Calculated properties

compound & case & theory & remark & quadrupole coupling C_Q of ¹⁷O [MHz] \\
\hline
amorphous InGaZnO$_4$ with a low mass density of 5.24 g cm⁻³ & O atom (bonded to 1 In and 3 Zn; 2.97 Å from the defect) at an O vacancy (charge +2; the missing O was bonded to 1 In, 1 Ga and 1 Zn; nearest metals In at 2.2 Å, Zn at 2.2 Å, Ga at 2.8 Å, Zn at 3.1 Å and In at 3.5 Å) & LAK on r2SCAN geometries & such values missed their lab check; a learned potential made the glass; includes a lasting rearrangement of the glass & 2.88 \\